Computed values

When LaSe/3C-SiC(110) is calculated with r2SCAN meta-GGA, the interfacial energy γ is 2.26 J/m².
We ran r2SCAN meta-GGA on Ta₂B/Ge(110) and found that its interfacial energy γ is 1.41 J/m².